First-principles data

The (010) face of MgZn<sub>2</sub>O<sub>3</sub> [Cmc2<sub>1</sub>, no. 36] was studied in r²SCAN, where its E<sub>surf</sub> equals 1.23 J/m^2. barium hexatitanate [P-1, no. 2] was studied in r²SCAN, where its lattice thermal conductivity along the a axis at 300 K from the Boltzmann transport equation with r2SCAN equals 2.34 W m⁻¹ K⁻¹, its b-axis κ<sub>l</sub> at T = 300 K obtained by solving the BTE with the r²SCAN functional equals 2.35 W m⁻¹ K⁻¹, its lattice contribution to the c-axis thermal conductivity at 300 K from Boltzmann transport theory at the r2SCAN level equals 2.15 W m⁻¹ K⁻¹, its phonon mean-free-path at a normalised accumulated thermal conductivity of 0.5 at 300 K (Peierls–Boltzmann equation, r²SCAN) equals 26.6 nm, its isotopically pure average lattice thermal conductivity at 300 K (r2SCAN, BTE) equals 2.34 W m⁻¹ K⁻¹ and its Γ<sub>4ph</sub>/Γ<sub>total</sub> of heat-carrying phonons at 300 K (r2SCAN, BTE) equals 5.7 %.